Computed values

| formula | system | theory | remark | electrostatic potential step at s = 0.39 Å (vacuum above minus below) [V] | electrostatic potential step at s = 0.76 Å (vacuum above minus below) [V] | electrostatic potential step at s = 1.28 Å (vacuum above minus below) [V] | electrostatic potential step at s = 1.63 Å (vacuum above minus below) [V] | electrostatic potential step at s = 2.07 Å (vacuum above minus below) [V] | electrostatic potential step at s = 2.48 Å (vacuum above minus below) [V] |
|---|---|---|---|---|---|---|---|---|---|
| a CuInP2S6-type monolayer of CuInP2Se6 | at +4% biaxial strain, uniform polarization reversal at fixed lattice, starting with the dipole pointing up, s is the path length over all atoms | r2SCAN+rVV10 | not checked against measurements | 0.35 | 0.28 | 0.15 | 0.11 | 0.07 | 0.00 |